Calculations on hexagonal MgLu2B6 in P6/mmm, No. 191 (33% unlike-species pairs, P6/mmm ordering) with WC (remark: doubtful: it includes the strain energy of another functional's geometry) yield an E_rel (reference: P6/mmm ordering, 67% unlike pairs) of 8.293 meV atom⁻¹.